Q: What does a mean-field microkinetic model on RPBE//rev-vdW-DF2 (worse than guessing on published processes) give for IrSi growth on Si-terminated IrSi(011) (unit cell with b < a < c) by thermal ALD with sequential pulses of (η5-C5H5)Ir(C2H4)2 and Si$_3$H$_8$ (doses: 10 Pa for 2 s then 100 Pa for 10 s, with 5 s purges) (remark: this model missed its lab check; growth from the precursor alone may be false; the model has no sink for the precursor's carbon, so any that stays limits growth; no growth of IrSi; that may be false, as this functional puts deposition too far uphill; not yet steady)?
A: The net growth per cycle of iridium at a deposition temperature of 300 °C is 0.00 atoms/nm² and the net growth per cycle of silicon at a deposition temperature of 300 °C is 0.00 atoms/nm².

Task: estimate the a mean-field microkinetic model on RPBE//rev-vdW-DF2 (worse than guessing on published processes) result for thermal (plasma-free) ALD of Ir on Ir(211), Ir(CH$_2$CHCH$_2$)$_3$ + O$_3$ chemistry (doses: 10 Pa for 2 s then 100 Pa for 10 s, with 5 s purges) (remark: this model missed its lab check; every site acts as a step edge in the model; the precursor already loosens a ligand as it lands; the model has no sink for the precursor's carbon, so any that stays limits growth; saturation is unsure, as dense layers rebuild the surface; etching, with solid C favoured; that may be false, as this functional puts deposition too far uphill; etching may be this functional's error).
Answer: net growth per cycle of iridium at a deposition temperature of 100 °C -6.6e+06 atoms/nm² and net growth per cycle of iridium at a deposition temperature of 200 °C -5.8e+06 atoms/nm²